Computed values

Si<sub>3</sub>GeC<sub>2</sub>O<sub>4</sub> (#5) was studied in PBE+D3(BJ), where its mean clamped-ion dielectric constant equals 4.090 and its n<sub>avg</sub> (long-wavelength limit, mean over directions) equals 2.022.

Within DFT-PBEsol, KNaLi<sub>6</sub>Pb<sub>2</sub>O<sub>8</sub> (#1) is found to have a mean clamped-ion dielectric constant of 3.962 and a n<sub>avg</sub> (long-wavelength limit, mean over directions) of 1.990.

Within DFT-PBEsol, KRb3Na4Te4 (P-43m) is found to have a mean clamped-ion dielectric constant of 3.988, a n<sub>avg</sub> (long-wavelength limit, mean over directions) of 1.997 and a Δn (n<sub>e</sub> − n<sub>o</sub>) of 0.000.

Y<sub>3</sub>In<sub>2</sub>Al<sub>2</sub>GaN<sub>8</sub> (#8) was studied in DFT-PBEsol, where its mean clamped-ion dielectric constant equals 8.996.

Within DFT-PBE, HfZrSn2O8 (I-4) is found to have a mean clamped-ion dielectric constant of 5.188, a n<sub>avg</sub> (long-wavelength limit, mean over directions) of 2.278 and a Δn (n<sub>e</sub> − n<sub>o</sub>) of -0.105.

MgZn3SnSiO8 (R3m) was studied in r²SCAN+D3(BJ)-ATM, where its mean clamped-ion dielectric constant equals 3.849, its n<sub>avg</sub> (long-wavelength limit, mean over directions) equals 1.962 and its Δn (n<sub>e</sub> − n<sub>o</sub>) equals 0.019.

HfCl4 (P2/c) was studied in PBE+D3(BJ), where its mean clamped-ion dielectric constant equals 3.215.

Within DFT-PBEsol, TiGeN<sub>2</sub>O (#8) is found to have a mean clamped-ion dielectric constant of 5.864 and a n<sub>avg</sub> (long-wavelength limit, mean over directions) of 2.422.